Calculated properties

crystal  symmetry  case  theory  remark  result
CaGaGe (calcium gallium germanide)  P6_3/mmc  r²SCAN geometry  LAK  -  ballistic conductance per area (across the (0001) plane) 0.203 ×10¹⁵ S/m²; ballistic conductance per area (across the (10-10) plane) 0.118 ×10¹⁵ S/m²; ballistic conductance per area (across the (11-20) plane) 0.113 ×10¹⁵ S/m²; ballistic conductance per area (across the (10-11) plane) 0.125 ×10¹⁵ S/m²
gas-phase dissociative ionization e⁻ + MnCp2 → MnCp + Cp⁺ + 2 e⁻  -  -  PBE0-D3(BJ)//ωB97X-D3(BJ)  not checked against measurements; a ground state's spin is unsure  thermochemical threshold energy at 0 K 10.75 eV
CHOH* dissociation into CH* and OH* on Rh(111)  -  -  harmonic transition-state theory on RPBE//rev-vdW-DF2  -  log10 of the forward rate constant in s⁻¹ (200 °C) 6.1; log10 of the forward rate constant in s⁻¹ (300 °C) 7.3; log10 of the forward rate constant in s⁻¹ (400 °C) 8.1; log10 of the backward rate constant in s⁻¹ (300 °C, per site at unit coverages) 4.0
H-loss channel forming InHCl⁻ in DEA to gaseous InH2Cl  -  -  PBE0-D3(BJ)//ωB97X-D3(BJ)  not checked against measurements  thermochemical threshold energy at 0 K 0.68 eV